DFT results

With r2SCAN, we obtain for intermetallic Ba2LaAu (P4mm, No. 99) a quadrupole coupling size (Au) of 101 MHz and a highest NQR line (Au) of 50.5 MHz.

Calculations on intermetallic Nb2MnFe (Fm-3m, No. 225) with r2SCAN + spin-orbit coupling yield an orbital moments (spins along a, Fe) of 0.033 μB.

Calculations on the strontium europium telluride SrEuTe2 (R-3m, No. 166) with r2SCAN+U yield a Curie Weiss temperature of 6.1 K.

With r2SCAN shifted to the HSE06 gap, we obtain for Na(O2)2 (P4/mbm, No. 127) a direct absorption at 589 nm of 13 per μm.

With r2SCAN, we obtain for the 197Au Mössbauer spectrum of intermetallic ScPd5Au2 (Pbam, No. 55) a quadrupole splitting (Au) of -0.81 mm/s, a field gradient Vzz (Au) of -7.55 ×10²¹ V/m² and a field gradient's asymmetry (Au) of 0.30.

Calculations on Si on Al's site next to interstitial H in rhombohedral LaAlO3 (R-3c) with HSE06 (remark: shallow levels aren't counted) yield a lowest stable charge of 0 e.

With r2SCAN + spin-orbit coupling, we obtain for electrons in InTeSe3 (P21/m) (remark: The undoped crystal's own electrons and holes change the coefficient by 10 μV/K or more up to 10²⁰ per cm³ at 300 K, up to 10²⁰ at 600 K and up to 10²¹ at 900 K, and the second set's often at heavier doping and lower temperature too. Those values, of which some even have their sign reversed, hang on the overlap, and on giving electrons and holes the same relaxation time. r2SCAN can close a real gap. HSE06 gives these bands no gap) a highest power factor over relaxation time (300 K) of 0.25 ×10¹⁰ W/(m K² s).

With r2SCAN+U, we obtain for MnV(PO4)2F2 (P-1, No. 2) a rms displacement at 298 K (F, a) of 0.104 Å, a rms displacement at 298 K (F, b) of 0.115 Å and a rms displacement at 298 K (F, c) of 0.107 Å.